* Au3InAl2 [P4/mmm]: DFT-r2SCAN out-of-plane (c-axis) ρλ product 10.19 10⁻¹⁶ Ω m²
* Pt4SiP [R-3m], cell parameters taken from Rh4SiP: DFT-PBEsol out-of-plane (c-axis) ρλ product 7.759 10⁻¹⁶ Ω m²
* Zr4AuGe [I422]: DFT-r2SCAN out-of-plane (c-axis) ρλ product 12.09 10⁻¹⁶ Ω m²
* Pt3Ge2 [P-3m1]: DFT-r2SCAN (remark: doubtful: the cells may differ in a second way, such as a distortion that only some of them made, so their differences needn't come from the stated change) out-of-plane (c-axis) ρλ product 13.02 10⁻¹⁶ Ω m²